DFT results

[SevenNet-0 (machine-learned potential)] LaYO2Te (I4mm), -1.6% biaxial strain in the (001) plane: energy relative to the unstrained cell = 5.110 meV/atom, mean in-plane stress, positive in tension = -2.438 GPa
[GFN1-xTB (tight binding)] Ti2CN (C2/m), +1.5% uniaxial strain along [100]: energy relative to the unstrained cell = 2.357 meV/atom, uniaxial stress, positive in tension = 4.786 GPa
[MACE-MPA-0+D3(BJ) (machine-learned potential)] YBrClI (P-1), +1% uniaxial strain along [010]: energy relative to the unstrained cell = 0.453 meV/atom, uniaxial stress, positive in tension = 0.478 GPa
[PET-OMAD-S (machine-learned potential)] In3Ga4AlP8 (Pm), +6.75% shear strain between [100] and [010]: energy relative to the unstrained cell = 7.656 meV/atom, shear stress = 1.651 GPa